Task: estimate the PET-OMAD-S+D3(BJ) (machine-learned potential) result for epsilon-indium monoselenide.
Answer: formation energy per atom -0.4 eV/atom
As measured, InSe (phase not stated) has a formation enthalpy of -28.2 kcal/mol, or -0.611 eV/atom (298 K, combustion calorimetry).

Q: What does LDA give for Cd6S2Te3Se (space group P1)?
A: The formation energy per atom is -0.4 eV/atom.

Task: estimate the LDA result for Cs2HfBr4I2 (space group I4/mmm) (remark: doubtful: it includes the strain energy of another functional's geometry).
Answer: formation energy per atom -1.8 eV/atom

Task: estimate the HSE06 result for NbPtZn (space group P-6m2).
Answer: formation energy per atom -0.6 eV/atom